Computed values

crystal, system, theory, remark, result
amorphous Al2O3 with 7.2 OH per 100 Å² of surface, "reaction O-H* + SiMe2(nOct)(NMe2) → O-SiMe2(nOct)* + HNMe2 (SiMe2(nOct)(NMe2) = (dimethylamino)dimethyl(octyl)silane), lateral cell area 2.22 nm², under 10 Pa of gas", transition-state theory on HSE06-D3(BJ)//r²SCAN+rVV10, r2SCAN+rVV10 missed its lab check on sticking probabilities; a lower path may exist; one patch of a glass that a learned potential made; the slab has a lower form, log10 of the backward rate constant (s⁻¹) at 250 °C -1.3; log10 of the reactive sticking coefficient at 250 °C -5.1
amorphous SiO2 with 4.1 OH per 100 Å² of surface, "reaction O-H* + HfCp(NMe2)3 → O-Hf(C5H5)(NMe2)2* + HNMe2 (HfCp(NMe2)3 = (cyclopentadienyl)tris(dimethylamido)hafnium) at a full inhibitor layer of butyl(dimethylamino)dimethylsilane (bound by SiMe2(nBu)(NMe2) + H* → SiC6H15* + C2H7N; 2.1 per nm²), lateral cell area 1.45 nm², under 10 Pa of gas", transition-state theory on HSE06-D3(BJ)//r²SCAN+rVV10, not checked against measurements; a spectator ligand has slipped on or left its metal; an unconfirmed saddle; one patch of a glass that a learned potential made; the slab has a lower form; with estimated vibrations, log10 of the backward rate constant (s⁻¹) at 250 °C 12.8
hydroxylated m-ZrO2(-111) with 4.5 bridging OH/nm², "reaction O-H* + HfCp(OMe)3 → O-Hf(OMe)3* + CpH (HfCp(OMe)3 = (cyclopentadienyl)trimethoxohafnium), lateral cell area 1.33 nm², under 10 Pa of gas", transition-state theory on optB88-vdW//r²SCAN+rVV10, r2SCAN+rVV10 missed its lab check on sticking probabilities, log10 of the backward rate constant (s⁻¹) at 250 °C 5.3; log10 of the reactive sticking coefficient at 250 °C 0.0
bare W(110), "reaction [C4H4S]* + Mo(CO)6 → [C4H4S]Mo(CO)5* + CO at a full inhibitor layer of thiophene (bound by thiophene → C4H4S*; 2.7 per nm²), 1.48 nm² cell, gas at 10 Pa", transition-state theory on optB88-vdW//r²SCAN+rVV10, "not checked against measurements; from a constrained structure, not a true saddle; other bonds change too; the top may be a constrained point on the way into the layer; with estimated vibrations", log10 of the backward rate constant (s⁻¹) at 250 °C -9.1
bare platinum(111), "reaction MoO2Br2 → MoO2Br* + Br*, lateral cell area 1.07 nm², under 10 Pa of gas", transition-state theory on r²SCAN+rVV10, this method missed its lab check on sticking probabilities; its electronic state is in doubt, log10 of the backward rate constant (s⁻¹) at 250 °C 0.2
bare Cu(111), "reaction Hf(NMe2)4 → C8H23HfN4* + H* (by C-H scission; Hf(NMe2)4 = tetrakis(dimethylamido)hafnium) at a full inhibitor layer of pyridine (bound by pyridine → C5H4N* + ½ H2; 4.7 per nm²), less one molecule per cell,, 1.48 nm² cell, gas at 10 Pa", transition-state theory on optB88-vdW//r²SCAN+rVV10, "not checked against measurements; a product has no bond to the surface, and might desorb; from a constrained structure, not a true saddle; with estimated vibrations", log10 of the backward rate constant (s⁻¹) at 250 °C 11.7
amorphous HfO2 with 6.7 OH per nm², "reaction toluidine → toluidine* (which only swaps a proton with the surface; toluidine = p-toluidine), 1.19 nm² cell, gas at 10 Pa", transition-state theory on optB88-vdW//r²SCAN+rVV10, "r2SCAN+rVV10 missed its lab check on sticking probabilities; one patch of a glass that a learned potential made; other bonds change too; the step only swaps a proton, and leaves the molecule whole", log10 of the backward rate constant (s⁻¹) at 250 °C 1.8
bare Ru(0001), "reaction Hf(NO3)4 → HfN4O12* (with its ring open) at a full inhibitor layer of acetic acid (bound by AcOH → C2H3O2* + ½ H2; 7.6 per nm²), 1.57 nm² cell, gas at 10 Pa", transition-state theory on optB88-vdW//r²SCAN+rVV10, "not checked against measurements; a product has no bond to the surface, and might desorb; an inhibitor lifts off the surface, over an unknown barrier; includes a rearrangement of the surface; the inhibitors move aside, over an unknown barrier; with estimated vibrations", log10 of the backward rate constant (s⁻¹) at 250 °C -5.7